Formula	Case	Theory	Remark	Initial-state part of the C 1s shift (relative to C bonded to 2 H, C and Ga in gaseous GaEt3, after adding the adsorbate-free surface's work function) [eV]
clean TiN(100)	C atom (bonded to 2 H, C and Ga) of intact adsorbed GaEt3, coverage 0.86 per nm²	r2SCAN ΔSCF on r2SCAN+rVV10 geometries	not checked against measurements	-0.21